First-principles data

crystal & case & theory & remark & result \\
\hline
parallel bilayer GaS with AbbA BccB stacking & with +4% biaxial strain applied, stacking notation starts at the bottom, capitals mark anions & optB86b-vdW & not checked against measurements & valence band maximum with respect to the top-surface vacuum level -5.952 eV; conduction band minimum relative to the top vacuum level -4.700 eV \\
monolayer PtSe2 on a polar monolayer of α-In2Se3-type Al2Se3 & 1×1 on 1×1 cells, the polar layer strained to fit, the polar layer's dipole towards PtSe2, which lies on its fourfold side & optB86b-vdW & not checked against measurements & valence band maximum with respect to the top-surface vacuum level -4.880 eV; conduction band minimum relative to the top vacuum level -4.464 eV \\
6-layer stack of BN in Ab Ca Ab Ca Ab Bc stacking & stacking listed bottom to top, anions in uppercase & HSE06 on r2SCAN+rVV10 geometries & not checked against measurements & valence-band maximum (VBM) energy referenced to the upper vacuum level, at a fraction 0.95 of the path from Γ to K -6.436 eV; layer-projected weight of the valence band maximum (VBM) on layer 1 from the bottom 10 %; layer-projected weight of the valence band maximum (VBM) on layer 2 from the bottom 56 %; layer-projected weight of the valence band maximum (VBM) on layer 3 from the bottom 12 %; layer-projected weight of the valence band maximum (VBM) on layer 4 from the bottom 21 %; layer-projected weight of the valence band maximum (VBM) on layer 5 from the bottom 2 % \\
a bilayer of H-WSTe (S-W-Te from the bottom) in AbA BcB stacking & sites lettered from the bottom, anions in capitals & rev-vdW-DF2 & not checked against measurements; rough, as the gap is nearly or fully closed & valence band maximum with respect to the top-surface vacuum level -3.406 eV; conduction band minimum relative to the top vacuum level -3.258 eV \\